DFT results

With DFT (PBEsol), we obtain for As₅ScV₃ (P6̄2m, No. 189) (at 2 GPa) a density of states N(E) averaged over approximately EF ± 0.2 eV of 0.758 states/eV per atom, a spin polarization ratio near the Fermi energy of 32.06 % and a maximum local spin moment of 0.813 μ_B.
With LDA (VWN), we obtain for TaW₂ (P3̄m1, No. 164) (on the lattice of W2Mo) a density of states N(E) averaged over approximately EF ± 0.2 eV of 0.426 states/eV per atom.
With DFT (PBE), we obtain for C15 Ir₂Sc (+1.6% biaxial strain in the (110) plane) a density of states N(E) averaged over approximately EF ± 0.2 eV of 0.696 states/eV per atom, a strain energy per atom of 10.12 meV atom⁻¹ and a mean biaxial stress (tension positive) of 5.825 GPa.
With BLYP, we obtain for Cl₂IPY₂ (Pmmm, No. 47) a density of states N(E) averaged over approximately EF ± 0.2 eV of 0.255 states/eV per atom.
With DFT (PBE), we obtain for BInSb₂ (R3m, No. 160) a density of states N(E) averaged over approximately EF ± 0.2 eV of 0.210 states/eV per atom and a Fermi velocity averaged over the Fermi surface of 4.473 10⁵ m/s.
With r2SCAN meta-GGA, we obtain for Al₅CoIr (Cm, No. 8) a density of states N(E) averaged over approximately EF ± 0.2 eV of 0.400 states/eV per atom.
With DFT (PBE), we obtain for L12 NbRu3 (Pm-3m) (at 7.5 GPa) a density of states N(E) averaged over approximately EF ± 0.2 eV of 1.045 states/eV per atom and a Fermi velocity averaged over the Fermi surface of 5.175 10⁵ m/s.
Calculations on Cu3Al (Pmmn) with DFT (PBEsol) yield a density of states N(E) averaged over approximately EF ± 0.2 eV of 0.323 states/eV per atom.
Calculations on TaSnS4 (Cmmm) (at 3 GPa) with DFT (PBEsol) yield a density of states N(E) averaged over approximately EF ± 0.2 eV of 0.270 states/eV per atom.
With DFT (PBE), we obtain for B27 titanium monosilicide (+1.5% uniaxial strain along [001]) a density of states N(E) averaged over approximately EF ± 0.2 eV of 0.329 states/eV per atom, a strain energy per atom of 2.686 meV atom⁻¹ and a uniaxial normal stress (compression negative) of 3.923 GPa.
With DFT (PBEsol), we obtain for NiPd₂Si₆ (I4/mmm, No. 139) a density of states N(E) averaged over approximately EF ± 0.2 eV of 0.331 states/eV per atom.
Calculations on nickel (Fm3̄m, No. 225) (-0.75% biaxial strain in the (001) plane) with DFT (PBE) yield a density of states N(E) averaged over approximately EF ± 0.2 eV of 1.683 states/eV per atom, a Fermi velocity averaged over the Fermi surface of 2.801 10⁵ m/s, a spin polarization ratio near the Fermi energy of -79.89 %, a maximum local spin moment of 0.666 μ_B, a strain energy per atom of 1.139 meV atom⁻¹ and a mean biaxial stress (tension positive) of -2.047 GPa. In the lab, unstrained Ni (fcc, Fm-3m) shows an ordered moment of 0.6 μB (for Ni, 0 K, neutron diffraction).
With PW91, we obtain for Sc2Pb (P63/mmc) a density of states N(E) averaged over approximately EF ± 0.2 eV of 1.690 states/eV per atom.
With DFT (PBE), we obtain for Cu3Au-type Pt₃Sc a density of states N(E) averaged over approximately EF ± 0.2 eV of 0.718 states/eV per atom, a Fermi velocity averaged over the Fermi surface of 3.797 10⁵ m/s, a modulus of rigidity (Hill average) of 92.87 GPa, a Young's modulus (Voigt–Reuss–Hill average) of 241.0 GPa, an elastic stiffness constant C11 of 289.0 GPa and an elastic stiffness constant C12 of 153.1 GPa.
Calculations on NiPd₂PtSi₄ (Pm, No. 6) (+1.5% biaxial strain in the (001) plane) with DFT (PBE) yield a density of states N(E) averaged over approximately EF ± 0.2 eV of 0.256 states/eV per atom.
With DFT (PBE), we obtain for WP2 (C2/m) (-1.6% uniaxial strain along [010]) a density of states N(E) averaged over approximately EF ± 0.2 eV of 0.262 states/eV per atom.